DFT results

| formula | system | theory | Al–N(leaving group) Wiberg bond index | net atomic charge of the aluminum centre from intrinsic atomic orbitals [e] | leaving-nitrogen IAO charge [e] | Wiberg bond index of the forming Al–O bond |
|---|---|---|---|---|---|---|
| first TS of the aqueous AlCl2(H2O)-NH2 + H3PO4 reaction (Al-N bond breaking, cluster model of AlN) | 3 further explicit waters, etchant at 1 mol/L, a path on which the metal first binds the new group; at this point: Al-O forms | ωB97M-V/SMD//B3LYP-D4 | 0.40 | 1.23 | -0.82 | 0.06 |